Computed values

With r2SCAN meta-GGA, we obtain for Sr5BaO6 (C2/m) (remark: doubtful) a conduction-band effective mass of 0.52 mₑ. Calculations on Cs2Na2TiTe4 (C222) with GGA-PBEsol (remark: doubtful) yield a conduction-band effective mass of 1.79 mₑ. Calculations on LaRuBiO6 (P312) with r²SCAN+rVV10 (remark: doubtful) yield a conduction-band effective mass of 3.64 mₑ. Calculations on ordered Cs1.5K0.5AgAs (Pm) with GGA-PBEsol (remark: doubtful) yield a conduction-band effective mass of 0.40 mₑ. With r²SCAN+rVV10, we obtain for ordered In0.4Ga0.4Al0.2N (R3m) a conduction-band effective mass of 0.12 mₑ. Calculations on CaBiPO6 (P312) with GGA-PBEsol yield a conduction-band effective mass of 0.46 mₑ. With r2SCAN meta-GGA, we obtain for Al2CO (P-4m2) a conduction-band effective mass of 0.28 mₑ. With GGA-PBEsol, we obtain for Li4AuBr5 (R3m) a conduction-band effective mass of 0.35 mₑ. Calculations on LaInS2 (R-3m) with GGA-PBEsol (remark: doubtful) yield a conduction-band effective mass of 1.19 mₑ. Calculations on CaAgCl3 (P-31m) with r2SCAN meta-GGA yield a conduction-band effective mass of 0.62 mₑ. Calculations on NaAgO2 (C2/c) with GGA-PBEsol (remark: doubtful) yield a conduction-band effective mass of 1.39 mₑ. Calculations on NaAg4I5 (I4/mmm) with GFN1-xTB (tight binding) yield a conduction-band effective mass of 0.33 mₑ. With r2SCAN meta-GGA, we obtain for BaSr2PbSb2O (I4mm) a conduction-band effective mass of 0.46 mₑ. With HISS, we obtain for CuGa3Sb2Te2 (P-4m2) (remark: doubtful) a conduction-band effective mass of 0.08 mₑ. With HSE06 hybrid DFT, we obtain for Ag2TiSTe2 (Cmc21) (remark: doubtful: the cells may differ in a second way, such as a distortion that only some of them made, so their differences needn't come from the stated change) a conduction-band effective mass of 0.75 mₑ. Calculations on ordered Ba0.5Sr0.5ZrO3 (P-6m2) with GGA-PBEsol yield a conduction-band effective mass of 0.61 mₑ. With GGA-PBEsol, we obtain for BaCaTiSe4 (P4/nbm) a conduction-band effective mass of 1.29 mₑ. With mBEEF, we obtain for BeAg2GeS4 (I-4) a conduction-band effective mass of 0.26 mₑ. Calculations on ordered Mg0.75Hg0.25O (Imm2) with rMS-RPBEl yield a conduction-band effective mass of 0.26 mₑ. Calculations on ZnAg2TiS4 (I-4) with r2SCAN meta-GGA yield a conduction-band effective mass of 0.84 mₑ. Calculations on K6B2AsP3 (P1) with r2SCAN meta-GGA yield a conduction-band effective mass of 0.68 mₑ. With GGA-PBEsol, we obtain for NaIn2GaBr4 (P2/m) a conduction-band effective mass of 0.26 mₑ. Calculations on K3MgCuBiO6 (C2) with r2SCAN meta-GGA (remark: doubtful) yield a conduction-band effective mass of 3.35 mₑ. With r2SCAN meta-GGA, we obtain for SrMgSF2 (P4mm) a conduction-band effective mass of 0.43 mₑ.